Computed values

Q: What does r2SCAN+rVV10 give for substitutional Cr on the Mo site with an adjacent H adatom in freestanding single-layer 2H-MoS2 (remark: not checked against measurements)?
A: The binding energy for neutral defects (> 0 is attractive) is 0.85 eV.

Task: estimate the r2SCAN+rVV10 result for one He atom in amorphous hydrogenated silicon carbide (a-SiC:H) containing 42 at.% hydrogen (Si40C44H60 model) (most favorable site in one cell, center to nearest glass atom 2.31 Å before insertion, shortest contact after insertion 2.35 Å for He–H, no thermal motion) (remark: the glass is a bond-switching model).
Answer: net Bader charge of the helium atom -0.02 e, greatest distance moved by any atom of the glass 0.08 Å and glass-network distortion energy ΔE_dist 0.00 eV

Q: What does LAK on r2SCAN geometries give for a Zn atom (bonded to 4 O; 3.17 Å from the defect) at an O vacancy (charge +2; the missing O was bonded to 2 In and 1 Zn; nearest metals In at 2.0 Å, In at 2.1 Å, Zn at 2.3 Å, Ga at 3.1 Å and Zn at 3.2 Å) in low-density a-InGaZnO4 (ρ = 5.24 g/cm³) (remark: such values missed their lab check; a learned potential made the glass; includes a lasting rearrangement of the glass)?
A: The C_Q (e²qQ/h) of ⁶⁷Zn is 28.1 MHz.

Q: What does CCSD(T)//ωB97X-D3(BJ) give for the gas-phase dissociation SiO(OH)2 → Si(OH)2 + O (remark: not checked against measurements)?
A: The 0 K bond dissociation energy is 5.72 eV.